Simulation summary

At the PBE0@PBE level, trigonal CdZn$_2$Te$_3$ (space group P3m1, No. 156) shows a calculated widest gap near the Fermi level of 2.200 eV and a calculated gap between filled and empty levels of 2.200 eV.